First-principles data

Sn3Bi2Se6 (space group P-31m) was studied in r2SCAN, where its mean atomic volume equals 30 Å3/atom.

AuPdRhZr (space group Pmmm, orthorhombic) was studied in PET-OMat-S (machine-learned potential), where its mean atomic volume equals 17 Å3/atom.